DFT results

Calculations on the H-decorated V_S near the interface between amorphous SiO$_{2}$ and monolayer MoS$_{2}$ (z = 1.5 Å into the MoS$_{2}$ monolayer, with z = 0 at interface 1) with r2SCAN+rVV10 (remark: one site in one model; not checked against measurements) yield a binding energy (positive if bound) relative to interstitial H 0.4 Å into the monolayer MoS2 (Fermi level at the VBM of monolayer MoS2) of 0.86 eV and a binding energy (positive if bound) relative to interstitial H 0.4 Å into the monolayer MoS2 (Fermi level at mid-gap of monolayer MoS2) of 1.25 eV.